Computed values

At the r²SCAN level, AgHg2InTe4 (space group I-42m) shows an E_form of -0.3 eV/atom.
According to r2SCAN+rVV10, the SnSc2S (10-14) surface (space group R-3m) has a work function Φ of 3.8 eV.